DFT-LDA gives GaN, layered hexagonal, buckling suppressed by constraint, cation-site dopants Ca (16.7%) and Ta (8.33%) (zero external stress, random alloy modelled by one Ga₃₆Ca₈Ta₄N₄₈ SQS) (remark: not checked against measurements) a lattice constant a of 3.438 Å and a lattice constant c of 4.566 Å.